{"compound": "Gd2Sn2O7", "space_group": "Fd-3m", "system": "Si substituting for Sn, 1 in 8", "method": "r²SCAN", "net spin magnetic moment per cell [μB]": 56, "largest local spin magnetic moment μ_spin [μB]": 6.750}
{"compound": "CdSnGe2O6(001) surface", "space_group": "C2/c, no. 15", "system": "5.3 Å film", "method": "HISS", "remark": "doubtful: it includes the strain energy of another functional's geometry", "E_surf [J/m²]": 0.39}